Calculations on a slab of Pca2_1 Hf0.5Zr0.5O2(111) in contact on both sides with the (111) surface of short-circuited platinum electrodes (thickness 10 cation planes, ordered alloy, fcc Pt electrodes strained onto the film, abrupt single-domain, P with respect to cubic fluorite, at the electrode the polarization points away from) with r2SCAN+rVV10 (remark: not checked against measurements; an electrode reconstructed) yield an areal density of contacts from the film's Zr to the electrode's Pt of 11.0 per nm², a shortest length of contacts from the film's Zr to the electrode's Pt of 3.08 Å and a mean length of contacts from the film's Zr to the electrode's Pt of 3.41 Å.